| Crystal | Symmetry | Functional | Energy of formation [eV/atom] | expt. |
|---|---|---|---|---|
| rhombohedral Bi$_8$Cd$_{16}$NbSb$_7$O$_{48}$ | R3, No. 146 | r2SCANh | -1.44 | - |
| tetragonal Ti$_3$Re$_2$Cd | P4/mmm, No. 123 | r²SCAN | -0.35 | - |
| tetragonal TlGaTe$_2$ (thallium gallium telluride) | I4/mcm, No. 140 | r²SCAN | -0.46 | - |
| rhombohedral Pt$_7$CrN$_{16}$ | R$\bar{3}$, No. 148 | r²SCAN | 0.30 | - |
| Li2ZnSiS4 | I-4 | r²SCAN | -1.18 | - |
| monoclinic NaNb$_2$O$_4$(AsO$_4$) | P2$_1$/c, No. 14 | r²SCAN | -2.40 | - |
| orthorhombic Ca$_2$PbO$_4$ (calcium orthoplumbate) | Pbam, No. 55 | r²SCAN | -2.37 | - |
| rhombohedral GdThSb$_2$ | R$\bar{3}$m, No. 166 | r2SCAN+rVV10 | -1.23 | - |
| Nb3ZnN | Cmcm | r²SCAN | -0.67 | - |
| orthorhombic Sr$_5$Nb$_5$O$_{17}$ | Pnnm, No. 58 | r²SCAN | -3.19 | - |
| tetragonal PrMnSi | P4/nmm, No. 129 | r²SCAN | -0.59 | - |
| Ca3Al2O6 | R-3 | r²SCAN | -3.22 | Ca3Al2O6 (Pa-3): formation enthalpy -3587.8 kJ/mol (298.15 K) |
| tetragonal Ag$_2$Au$_3$ | P4/m, No. 83 | r²SCAN | -0.07 | - |
| orthorhombic SrGa$_2$Te$_2$Se$_2$ | Fddd, No. 70 | HSE | -1.04 | - |
| La2Mn2Si2C | C2/m | r²SCAN | -0.54 | - |
| MgBe2P2 | P-3m1 | r2SCAN+rVV10 | -0.58 | - |
| orthorhombic PbTi$_2$O$_5$ | Pmmn, No. 59 | r²SCAN | -2.80 | - |
| TcV3B4 | Imm2 | r²SCAN | -0.80 | - |
| monoclinic C$_6$H$_5$ON$_2$Cl | P2$_1$/c, No. 14 | r2SCAN+rVV10 | -0.20 | - |
| monoclinic Ta$_{11}$GaSi$_{24}$ | C2, No. 5 | r²SCAN | -0.33 | - |
| cubic BiNiSe | P2$_1$3, No. 198 | r²SCAN | -0.25 | - |
| monoclinic Ba$_3$V$_4$O$_{13}$ | C2/c, No. 15 | r²SCAN | -2.96 | - |
| tetragonal BaCuSeF | P4/nmm, No. 129 | r²SCAN | -2.25 | - |
| CaGa2Se4 | P-3m1 | r2SCAN+rVV10 | -1.08 | - |